Simulation summary

Formula; Space group; System; Functional; Computed band-gap energy [eV]
Pt3Zn3Sn2; Pmm2; -1.6% uniaxial strain along [100]; GGA-PBEsol; 0.0
MoReS3Se; No. 25; -0.8% (010) biaxial strain; optB88-vdW; 0.0